DFT results

When a free-standing 0.7 nm thick (110) film of Nb (Im-3m) (3 atomic layers, with 6.4 O atoms/nm² adsorbed in an ordered layer on the top face) is calculated with r²SCAN (remark: not checked against measurements), the E<sub>ads</sub> per O atom (vs. ½ O<sub>2</sub>, negative = exothermic, ZPE excluded) is -4.71 eV.